Calculated properties

Formula & Space group & System & Functional & Remark & Result \\
\hline
tetragonal ordered Cs₀.₅Rb₀.₅I & P4/mmm & - & DFT (PBEsol) & doubtful & harmonic mean of the directional hole effective masses 1.065 m₀ \\
monoclinic LiNbO₃ & P2₁/c & uniaxially strained by +1% along [010] & DFT (PBEsol) & doubtful & harmonic mean of the directional hole effective masses 2.901 m₀ \\
tetragonal LaOBiS₂ & P4/nmm & - & PBE+D3(BJ) & doubtful & harmonic mean of the directional hole effective masses 1.622 m₀ \\
MgSiO3 & C2/m & +2% biaxial strain in the (001) plane, other dimensions held & DFT (PBEsol) & doubtful & harmonic mean of the directional hole effective masses 5.573 m₀ \\
cubic Sr₂InNbO₆ & Fm-3m & - & DFT (PBE) & doubtful & harmonic mean of the directional hole effective masses 1.305 m₀ \\
trigonal CdSiMoO₆ & P312 & - & TPSS & doubtful & harmonic mean of the directional hole effective masses 1.113 m₀ \\
trigonal ordered Cd₀.₅Zn₀.₅S₀.₇₅Se₀.₂₅ & P3m1 & - & DFT (PBE) & - & harmonic mean of the directional hole effective masses 0.297 m₀ \\
matlockite (PbFCl) & P4/nmm & -3% equibiaxial strain in (001) & RPBE & - & harmonic mean of the directional hole effective masses 0.935 m₀ \\
orthorhombic SnGe₂N₄ & Imma & +1.5% equibiaxial strain in (001) & DFT (LDA) & - & harmonic mean of the directional hole effective masses 0.736 m₀ \\
rhombohedral BiSb₃Se₃Te₃ & R3m & - & optB88-vdW & doubtful: the gap is so narrow that the bands may be inverted & harmonic mean of the directional hole effective masses 0.215 m₀ \\
monoclinic Cd₄SiS₆ & Cc & - & PBE+D4 & - & harmonic mean of the directional hole effective masses 1.285 m₀ \\
monoclinic ScGa₂AlO₆ & Cm & +4.5% equibiaxial strain in (001), other strain components zero & DFT (LDA) & doubtful & harmonic mean of the directional hole effective masses 1.174 m₀; ΔE vs. the undeformed cell 49.82 meV/atom \\
rhombohedral ordered In₁.₅Al₀.₅O₃ & R3 & - & DFT (PBE) & doubtful & harmonic mean of the directional hole effective masses 2.732 m₀ \\
tetragonal Pb₃SnTi₂O₉ & P4mm & - & LAK & - & harmonic mean of the directional hole effective masses 0.632 m₀ \\
orthorhombic ordered PbHf₀.₅Ti₀.₅O₃ & Pmm2 & +0.8% equibiaxial strain in (001) & PBE+U & doubtful & harmonic mean of the directional hole effective masses 0.575 m₀ \\
monoclinic SnGeSiN₄ & Pm & +2% equibiaxial strain in (001) & DFT (PBE) & doubtful & harmonic mean of the directional hole effective masses 2.142 m₀; ΔE vs. the undeformed cell 8.607 meV/atom \\
ScAlN2 & Pna21 & - & DFT (LDA) & - & harmonic mean of the directional hole effective masses 0.831 m₀ \\
tetragonal ordered Zr₀.₇₅Ti₀.₂₅O₂ & P4/mmm & - & DFT (r2SCAN) & - & harmonic mean of the directional hole effective masses 0.639 m₀ \\
monoclinic Sc₂Ti₂O₇ & C2/m & -0.75% equibiaxial strain in (010) & DFT (PBEsol) & - & harmonic mean of the directional hole effective masses 1.285 m₀; ΔE vs. the undeformed cell 1.143 meV/atom; average in-plane stress (tensile positive) -1.619 GPa \\
monoclinic ordered Sn₀.₅Si₀.₅O₂ & C2 & - & GLLB-SC & doubtful & harmonic mean of the directional hole effective masses 8.857 m₀ \\
Sn3CO8 & C2 & - & DFT (PBEsol) & doubtful & harmonic mean of the directional hole effective masses 3.047 m₀ \\
K2SeBr6 & Fm-3m & +1% uniaxial strain along [110] & DFT (LDA) & doubtful & harmonic mean of the directional hole effective masses 0.821 m₀ \\
β-Sn3N4 & P63/m & - & SCAN & doubtful & harmonic mean of the directional hole effective masses 2.491 m₀ \\
trigonal ordered WSe₁.₂₅Te₀.₇₅ & P3m1 & - & DFT (LDA) & - & harmonic mean of the directional hole effective masses 1.125 m₀ \\